Computed values

We ran r2SCAN meta-GGA on ZrFePt6 [P4/mmm] and found that its states at Fermi level with spin-orbit coupling is 0.51 per eV per atom and its cohesive energy with spin-orbit coupling is 5.81 eV/atom.
When K$_3$NaMg$_2$F$_9$ (potassium sodium magnesium fluoride) [P$\bar{3}$m1] is calculated with r2SCAN meta-GGA, the magnetisation is 0.057 T and the spin polarisation at Fermi level is -100 %.